Computed values

K2PbGe2Te4 [C2/m] was studied in DFT-r2SCAN, where its ⟨d⟩ from the K site to its 14 NNs equals 3.930 angstrom.